With DFT (PBEsol), we obtain for the (10-10) surface of WCo [P63/mmc] (no spin) a work function of 4.83 eV.
With DFT (r2SCAN), we obtain for a neutral missing zinc atom in tetragonal AgCuZnSnTe4 [I-4, no. 82] (Zn-rich) a formation energy of 1.53 eV.
With DFT (r2SCAN), we obtain for the monoclinic Y5SnSe5(010) surface [C2/m, no. 12] an adsorption energy of whole NH3 in r2SCAN of -1.09 eV.
Calculations on trigonal Ba3PbTa2O9 [P-3m1, no. 164] with DFT (r2SCAN) yield a net magnetic moment of 0.00 μB per atom.
Calculations on rhombohedral Zr4C3N [R-3m, no. 166] with DFT (PBEsol) yield a formation energy of -1.20 eV per atom.
With DFT (PBEsol), we obtain for Cr at infinite dilution in orthorhombic NbRe [Cmmm, no. 65] a heat of solution of Cr of 0.28 eV, a heat of solution of Cr at saturation of 0.29 eV and a change of volume by one atom of Cr of -2.7 Å³.
Calculations on rhombohedral Ag8ZrTe6 [R-3, no. 148] with r2SCAN+rVV10 yield a formation energy of -0.26 eV per atom.
Calculations on trigonal CaGe4O9 [P321, no. 150] with G0W0 from r2SCAN, before the exciton yield a calculated band gap by G0W0, before the exciton of 6.08 eV.
With r2SCAN+rVV10, we obtain for anti-CdI2-type dititanium monoxide [P-3m1, no. 164] a density of 5.14 g/cm³, an energy above competing phases of 7 meV/atom, a cohesive energy of 6.25 eV/atom and a states at Fermi level of 0.31 per eV per atom. Experiment gives it a density of 5 g/cm³ (hexagonal, X-ray density).
With DFT (r2SCAN), we obtain for the orthorhombic HfGeTe3(103) surface [Pnma, no. 62] a surface energy of 0.06 J/m².
Calculations on the tetragonal Sr5La6Nb4O24(110) surface [I4_1/a, no. 88] with DFT (r2SCAN) yield a surface energy of 1.05 J/m².
Calculations on TiCuSn [P63mc] with DFT (r2SCAN) yield a bulk modulus of 102 GPa.